First-principles data

1. Sr3Ga2Se6 [C2/c]: an independent-particle absorption spectrum (r2SCAN+rVV10, shifted to HSE06's gap) optical anisotropy Δn (589 nm) 0.089, index of refraction n for 589 nm light 2.51, computed offset of the absorption edge above Eg 0.06 eV